| Crystal | Space group | Case | Method | Remark | Energy of substitution [eV] |
|---|---|---|---|---|---|
| strontium silver arsenide (SrAgAs) | #194 | Pb substitutional on Ag (Pb_Ag), 1/8 substitution | PBEsol | - | 1.55 |
| In2GaP2As | #156 | Pb substitutional on Ga (Pb_Ga), 1/4 substitution | PET-OMAD-S+D3(BJ) (machine-learned potential) | - | 1.42 |
| SiO2 | #155 | Bi substitutional on Si (Bi_Si), 1/9 substitution | PBE+D3(BJ) | doubtful: it includes the strain energy of another functional's geometry | 7.02 |
| In3P2Sb | #156 | Bi substitutional on Sb (Bi_Sb), 1/4 substitution | PBE | - | 0.45 |